First-principles data

With DFT (r2SCAN), we obtain for Nb at the Σ7 (321)[1̄11] STGB of bcc Mo (one solute atom per 0.93 nm²) (remark: only its sign was checked against measurements) a Rice-Wang change in the work of separation per solute atom (negative if embrittling) (solute at its most stable site on either fracture surface) of 0.13 eV and a change in the work of separation per area (solute at its most stable site on either fracture surface) of 0.02 J/m². Calculations on Ag at the fcc Cu Σ7 (321)[1̄11] symmetric tilt GB (one solute atom per 0.96 nm²) with DFT (r2SCAN) (remark: only its sign was checked against measurements) yield a Rice-Wang change in the work of separation per solute atom (negative if embrittling) (solute at its most stable site on either fracture surface) of -0.28 eV and a change in the work of separation per area (solute at its most stable site on either fracture surface) of -0.05 J/m².